First-principles data

YNi3 [R-3m]
functional: r2SCAN with spin–orbit coupling
magneto-crystalline anisotropy energy density K_MCA: -0.27 MJ/m³
MCA energy: -0.035 meV per magnetic atom